{"formula": "InGaZnO4 in a low-density amorphous state at 5.53 g/cm³", "case": "Zn atom (neighbours O at 1.88, 1.92 and 1.93 Å; nearest metal In at 3.09 Å; 2.01 Å from the defect) at an O vacancy (charge +1; the missing O was bonded to 1 In, 1 Ga and 2 Zn; nearest metals Ga at 1.8 Å, Zn at 2.0 Å, In at 2.3 Å, Zn at 2.6 Å and Ga at 3.5 Å)", "xc": "LAK on r2SCAN geometries", "remark": "not checked against measurements; a learned potential made the glass; the isotropic part lacks core polarization; this form is never the stable one in HSE06", "contact hyperfine coupling to the Zn-67 nucleus [MHz]": 130, "smallest-magnitude principal component of the zinc-67 hyperfine interaction [MHz]": 122, "intermediate-magnitude principal value of the ⁶⁷Zn hyperfine tensor [MHz]": 123, "⁶⁷Zn hyperfine principal value (largest in magnitude) [MHz]": 145}